Cu2O(100) with 5.6 bridging OH per nm² (a model of copper's native oxide), reaction [C4H9O3P]H* + Hf(NMe2)4 → [C4H9O3P]Hf(NMe2)3* + HNMe2 (Hf(NMe2)4 = tetrakis(dimethylamido)hafnium) at a full inhibitor layer of butylphosphonic acid (bound by BuPO3H2 + OH* → PC4H10O3* + H2O; 5.6 per nm²), less one molecule per cell,, 1.43 nm² cell, gas at 10 Pa / transition-state theory on optB88-vdW//r²SCAN+rVV10 (remark: not checked against measurements; a higher saddle may lie on the way; a surface atom is drawn up, over an unknown barrier; from a constrained structure, not a true saddle; includes a rearrangement of the surface; its electronic state is in doubt; other bonds change too; the reference layer relaxed to a lower form; the top may be a constrained point on the way into the layer; with estimated vibrations) / log10 of the net rate per site in s⁻¹ at 150 °C, for this reaction in the absence of competing ones -22.9 / log10 of the net rate per site in s⁻¹ at 250 °C, for this reaction in the absence of competing ones -19.6 / log10 of the net rate per site in s⁻¹ at 350 °C, for this reaction in the absence of competing ones -17.3
gaseous SiF(NMe2)3⁺, doublet, cation of: tris(dimethylamino)fluorosilane / ωB97X-D3(BJ) / minimum Hirshfeld-partitioned net spin population of an N(CH₃)₂ ligand 0.00 / maximum Hirshfeld spin population (α − β) of one N(CH₃)₂ fragment 0.48
thermal ALD of Ir on Ir(211) from Ir(C2H4)2Cp, then N2H4, doses: 10 Pa for 2 s then 100 Pa for 10 s, with 5 s purges / a mean-field microkinetic model on optB88-vdW//rev-vdW-DF2 (worse than guessing on published processes) (remark: this model missed its lab check; every site acts as a step edge in the model; the precursor already loosens a ligand as it lands; the model has no sink for the precursor's carbon, so any that stays limits growth; no sign that the precursor is stable) / atomic layer deposition window, upper temperature (scanned 50–400 °C) 400 °C
MoOI* → MoO* + I* on the Mo/Si-terminated (110) surface of tetragonal MoSi2 / optB88-vdW//rev-vdW-DF2 (remark: the same calculation in rev-vdW-DF2 missed its lab check; the saddle has no imaginary mode on a rigid slab) / activation barrier relative to the adsorbed reactant 1.49 eV
gas-phase protolysis Rh(acac)(cod) + N2H4 → Rh(NH2NH)(cod) + Hacac, Hacac: acetylacetone (enol), acac: acetylacetonate, cod: 1,5-cyclooctadiene / r²SCAN-D4//ωB97X-D3(BJ) (remark: the same calculation in ωB97M-V missed its lab check on activation energies; the saddle lies below the separated products) / enthalpy of activation at 298 K (singlet pathway, from separated reactants) 52.5 kJ/mol
gas-phase reaction AlH2(CH3CH(CH3)O) → AlH2(CH3CHO) + CH3 / r²SCAN+rVV10//PBE0-D3(BJ) (remark: not checked against measurements) / reaction enthalpy Δ_rH at T = 298 K 318.9 kJ/mol
monoclinic ZrO2 (P21/c), interstitial Zr, charge -1, spin 1/2, about C1 symmetry, nucleus: Zr with 7 O at 2.04 to 2.34 Å, 4.19 Å from the atom with the most spin / HSE06 / spin density integrated over the atom's Voronoi cell -0.061 electrons / s-orbital spin population in the atom's PAW sphere -0.006 electrons / integrated d spin density inside the atomic PAW sphere -0.046 electrons
gaseous ZrCl4(NCMe)⁺, doublet, cation of: (acetonitrile)tetrachlorozirconium / ωB97X-D3(BJ) / maximum Hirshfeld atomic spin population for Cl 0.50 / Hirshfeld spin population on the acetonitrile ligand 0.00
a shorted capacitor of polar (Pca21) Hf0.5Zr0.5O2 (001) between W(110) electrodes, 8 cation planes thick, ordered alloy, bcc W strained to fit the film, abrupt single-domain model, polarization counted from cubic fluorite, with Ta in place of all the outermost cations and 1/2 O added for each outermost cation at its top interface, polarized away from the top interface, at the interface that the polarization points toward / r²SCAN+rVV10 (remark: not checked against measurements) / areal density of Hf(film)–W(electrode) contacts 15.1 per nm² / smallest interatomic separation between film-side Hf and electrode-side W 2.86 Å / average contact length d_avg from hafnium in the film to tungsten in the electrode 3.31 Å
β-Si3N4(0001) with 6.0 OH and 6.0 NH per nm², carrying the product of O-H* + Ru(tmm)(CO)3 → O-Ru(CO)3(tmm·H)*, reaction Ru(CO)3(tmm·H)* + H2 → RuH(CO)3(tmm·H)* + H* (with that H on an atom that held the fragment), 1.50 nm² cell, gas at 10 Pa / transition-state theory on optB88-vdW//r²SCAN+rVV10 (remark: not checked against measurements; the slab has a lower form; with estimated vibrations) / log10[k(250 °C)/s⁻¹] for the adsorbed precursor state reacting 5.1
gas-phase dissociation GaH2Et → GaHEt + H / r²SCAN-D4//ωB97X-D3(BJ) (remark: not checked against measurements) / bond dissociation energy D_0 3.30 eV
orthorhombic NiNbSi (Pnma, orthorhombic), r2SCAN structure, axes b < a < c / LAK / Sharvin conductance per unit area through the (111) plane 0.386 ×10¹⁵ S/m²